Calculated properties

Calculations on the (101) surface plane of BaTiPt [P4/nmm] (11.6 Å film) with r2SCAN yield an electronic density of states near the Fermi level (within about 0.2 eV) of 1.252 states/eV per atom.
Calculations on the (10-10) surface plane of Sc3Pd2Al3Si [P-62m] (12.2 Å film) with WC yield an electronic density of states near the Fermi level (within about 0.2 eV) of 0.535 states/eV per atom.
Calculations on the (100) surface plane of La3Bi7 [Cmmm] (9.7 Å film) with r²SCAN+SOC yield an electronic density of states near the Fermi level (within about 0.2 eV) of 0.536 states/eV per atom.
Calculations on V3W3Ge2 [R32] with vdW-DF3-opt2 yield an electronic density of states near the Fermi level (within about 0.2 eV) of 0.410 states/eV per atom.
Calculations on the (110) surface of ZrNi2Sn [Fm-3m] (11.0 Å film) with PBEsol yield an electronic density of states near the Fermi level (within about 0.2 eV) of 0.782 states/eV per atom.
With vdW-DF-C09, we obtain for the (010) surface plane of La2Ni2Ga [C2/c] (5.5 Å film) an electronic density of states near the Fermi level (within about 0.2 eV) of 0.824 states/eV per atom.
Calculations on the (11-20) surface plane of GdCd2 [P6/mmm] (9.8 Å film) with r2SCAN yield an electronic density of states near the Fermi level (within about 0.2 eV) of 0.759 states/eV per atom, a spin polarization near the Fermi level of 15.20 % and a maximum site-projected spin moment of 7.646 μ_B.
With r²SCAN+D3(BJ), we obtain for the (10-10) surface plane of V2W [P-3m1] (7.3 Å film) an electronic density of states near the Fermi level (within about 0.2 eV) of 1.151 states/eV per atom.
Calculations on the (100) surface plane of Nb7Ru [I4/mmm] (4.6 Å film) with r2SCAN yield an electronic density of states near the Fermi level (within about 0.2 eV) of 1.286 states/eV per atom.
With HSE06, we obtain for CaPd2NiGa4 [R-3m] an electronic density of states near the Fermi level (within about 0.2 eV) of 0.285 states/eV per atom.
With HSE06, we obtain for a (10-10) film of ScRuIn (about 11 Å thick (on the ordered crystal's own axes)) an electronic density of states near the Fermi level (within about 0.2 eV) of 0.537 states/eV per atom.
With HSE06, we obtain for the (11-20) surface plane of SrNiCuSi [P-6m2] (6.1 Å film) an electronic density of states near the Fermi level (within about 0.2 eV) of 0.585 states/eV per atom.
Calculations on the (10-10) surface plane of Ba2PtCuZn6 [R-3m] (7.6 Å film) with r²SCAN+SOC yield an electronic density of states near the Fermi level (within about 0.2 eV) of 0.525 states/eV per atom.
Calculations on the (11-20) surface of La2PtSe [P63/mmc] (10.3 Å film) with vdW-DF2 yield an electronic density of states near the Fermi level (within about 0.2 eV) of 0.770 states/eV per atom.
Calculations on Sr2Rh [Fm-3m] with r2SCAN yield an electronic density of states near the Fermi level (within about 0.2 eV) of 0.960 states/eV per atom and a mean magnitude of the group velocity on the Fermi surface of 3.301 10⁵ m/s.
With HSE06, we obtain for the (11-20) surface plane of Sc4Au2AgGa [R-3m] (11.9 Å film) an electronic density of states near the Fermi level (within about 0.2 eV) of 0.564 states/eV per atom.
Calculations on the (100) surface plane of BaRh2GeP [I4mm] (4.0 Å film) with HSE12s+SOC (remark: doubtful) yield an electronic density of states near the Fermi level (within about 0.2 eV) of 0.489 states/eV per atom.
Calculations on BaAu4As2 [C2/m] with r2SCAN yield an electronic density of states near the Fermi level (within about 0.2 eV) of 0.254 states/eV per atom.
Calculations on the (110) surface plane of Pt3AuZn4 [P4/mmm] (10.1 Å film) with r²SCAN+SOC (remark: doubtful) yield an electronic density of states near the Fermi level (within about 0.2 eV) of 0.378 states/eV per atom.
Calculations on RhPd5 [Cmmm] with vdW-DF-cx yield an electronic density of states near the Fermi level (within about 0.2 eV) of 2.093 states/eV per atom.
Calculations on the (10-10) surface plane of ScCu3Ga2 [P6_3/mmc] (7.2 Å film) with PBEsol yield an electronic density of states near the Fermi level (within about 0.2 eV) of 0.512 states/eV per atom.
Calculations on Sc2AuGa3 [P3m1] with LDA yield an electronic density of states near the Fermi level (within about 0.2 eV) of 0.260 states/eV per atom.
With MS0, we obtain for ScHfP2 [R-3m] an electronic density of states near the Fermi level (within about 0.2 eV) of 0.333 states/eV per atom and a mean magnitude of the group velocity on the Fermi surface of 7.152 10⁵ m/s.
With PBEsol, we obtain for a two-dimensional crystal of NiTa2Se6 [C2/m] (1 layer) an electronic density of states near the Fermi level (within about 0.2 eV) of 0.218 states/eV per atom.
With PBEsol, we obtain for a (100) film of Pt4NiCu5 (about 13 Å thick (on the ordered crystal's own axes), with Ag for the outermost Cu) an electronic density of states near the Fermi level (within about 0.2 eV) of 0.814 states/eV per atom, a spin polarization near the Fermi level of -24.64 % and a maximum site-projected spin moment of 0.691 μ_B.
With HSE03, we obtain for the (100) surface plane of CoCuAl [P2_1/m] (7.7 Å film) an electronic density of states near the Fermi level (within about 0.2 eV) of 0.336 states/eV per atom, a spin polarization near the Fermi level of -12.99 % and a maximum site-projected spin moment of 1.939 μ_B.
With r2SCAN, we obtain for Sr4Sb2N [I4/mmm] an electronic density of states near the Fermi level (within about 0.2 eV) of 0.611 states/eV per atom.
Calculations on the (001) surface of WAg [Cmme] (9.3 Å film) with r2SCAN yield an electronic density of states near the Fermi level (within about 0.2 eV) of 0.566 states/eV per atom.
Calculations on the (110) surface plane of V2MoCr [Fm-3m] (12.6 Å film) with MS0 yield an electronic density of states near the Fermi level (within about 0.2 eV) of 1.007 states/eV per atom.
With r²SCAN+SOC, we obtain for Ir3RhAl4 [I4/mmm] an electronic density of states near the Fermi level (within about 0.2 eV) of 0.269 states/eV per atom.
Calculations on the (10-10) surface plane of CoPd [P-3m1] (6.8 Å film) with r2SCAN yield an electronic density of states near the Fermi level (within about 0.2 eV) of 1.042 states/eV per atom, a spin polarization near the Fermi level of -57.70 % and a maximum site-projected spin moment of 2.150 μ_B.
Calculations on the (010) surface plane of Sr8MgIn2 [Immm] (9.6 Å film) with r2SCAN yield an electronic density of states near the Fermi level (within about 0.2 eV) of 0.768 states/eV per atom.